Computed values

formula, space group, system, theory, remark, result
monoclinic zirconium dioxide, "P21/c, No. 14", "N_O-Si_Zr pair, charge +2, spin 1/2, on the O site with 3 Zr at a mean 2.09 Å, about C1 symmetry, nucleus: Zr with 7 O at 2.04 to 2.33 Å, 4.4 Å from the atom with the most spin", r2SCAN on HSE06 geometries, -, ⁹¹Zr nuclear quadrupole coupling constant (NQCC) -33.6 MHz; spin density integrated over the atom's Voronoi cell 0.004 electrons
HfZrO4, Pc, "Sc on Hf's site next to Ta on Hf's site, polar orthorhombic phase, Hf and Zr in alternate (001) planes, charge -1, spin 1/2, about C1 symmetry, nucleus: Zr with 7 O at 2.04 to 2.26 Å, 3.44 Å from the atom with the most spin", PBEsol on HSE06 geometries, "not checked against measurements; the sign means little, as η is near 1", ⁹¹Zr nuclear quadrupole coupling constant (NQCC) -18.8 MHz